Simulation summary

CuCo2O4 in Imma by r2SCAN+U -> shear modulus 76 GPa, Young's modulus 203 GPa
LiAgFe₂Te₄ in I4̄, #82 by r2SCAN+rVV10 -> shear modulus 10 GPa, Young's modulus 26 GPa
LiCrO₂ in R3̄m, #166 by r2SCAN+U -> density 4.28 g/cm³
YNbF6 in C2/m by r²SCAN -> density 3.67 g/cm³, energy above competing phases 111 meV/atom, cohesive energy 5.67 eV/atom
Sm6Fe2Ga in Immm, (110) surface by r²SCAN -> work function 3.23 eV
Mn₂Ru₂Al in I4/mmm, #139, (110) surface by r²SCAN -> work function 4.67 eV
ScTi₂VRu₈Ge₃As in P4/mmm, #123, non-spin-polarized by r²SCAN -> energy of formation -0.61 eV/atom
Al₂HfSe₅ in Cmcm, #63 by r2SCAN+rVV10 -> net moment 0.00 μB/atom
CrVO₃ in P1, #1 by r2SCAN+U (remark: the magnetic order is undecided) -> net moment 0.20 μB/atom
(CH₃Cl)₂(Cl₂) in P2₁/c, #14 by rev-vdW-DF2 -> density 1.53 g/cm³, energy above competing phases 173 meV/atom
CrS2 in P-3m1 by r2SCAN+rVV10 -> bulk modulus 56 GPa
Co₃ZrO₅ in P6₃mc, #186 by r2SCAN+U (remark: the magnetic order is undecided) -> largest atomic moment 2.52 μB, magnetisation 0.00 T
GaHf₃N₅ in Imm2, #44 by r²SCAN -> density 9.95 g/cm³, cohesive energy 6.62 eV/atom
Be₃SiO₄ in C222, #21 by HSE06 -> computed least direct gap 3.48 eV
BaZnAs₂O₅ in P1̄, #2 by r²SCAN -> net moment 0.00 μB/atom
Be₅CN₂ in R3̄m, #166 by HSE06 -> computed least direct gap 3.03 eV
WFe₂Zn in Fm3̄m, #225 by r²SCAN -> bulk modulus 181 GPa
CaAgBi in F-43m by r2SCAN+rVV10 -> net moment 0.00 μB/atom
Zn2MnSnO6 in P1 by r2SCAN+U+rVV10 -> largest atomic moment 2.65 μB, magnetisation 0.00 T, lead of parallel spins over the best other order -3 meV per magnetic atom
SnIrO₄ in Cmmm, #65 by r2SCAN+rVV10 -> computed band gap 0.00 eV
Ca₂NiAg in C2/m, #12 by r²SCAN -> volume 25.6 Å³/atom
Ta3O4N in P-1 by r²SCAN -> energy of formation -2.42 eV/atom
Au₃AlO₄ in Cmmm, #65 by HSE06 -> computed least direct gap 1.08 eV
AsSe₂ in P2₁, #4, scheme: MBD, parts: chains by HSE06 without dispersion (on r2SCAN+rVV10's structures) -> binding energy of chains in HSE06 without a dispersion term 42 meV/Å
Mg₃Be₄ON₄ in R3̄m, #166 by r²SCAN -> density 3.19 g/cm³, energy above competing phases 2 meV/atom, cohesive energy 5.03 eV/atom
Mn₂Ga₆P in R3̄m, #166 by r²SCAN -> energy of formation 0.02 eV/atom
Sr2NiGa5Si in Cmcm by r²SCAN -> net moment 0.00 μB/atom
HfNbSe in P4/nmm, #129 by a learned potential, on a structure that the potential relaxed and DFT didn't -> volume by a learned potential, on a structure that it relaxed and DFT didn't 19.97 Å³ per atom, formation energy by a learned potential, on a structure that it relaxed and DFT didn't -0.908 eV per atom, energy above rivals by a learned potential, on a structure that it relaxed and DFT didn't 47 meV per atom
Ag2MnSe3S in Pc by r2SCAN+rVV10 -> density 5.75 g/cm³, energy above competing phases 28 meV/atom, cohesive energy 3.35 eV/atom, states at Fermi level 0.27 per eV per atom
Ni2Pd4In in Cmmm by PBEsol -> bulk modulus 186 GPa
AlTe in R3m, #160, (0001) surface by r²SCAN -> surface energy 0.03 J/m2
AlHfVO6 in Pc by r²SCAN -> volume 9.9 Å³/atom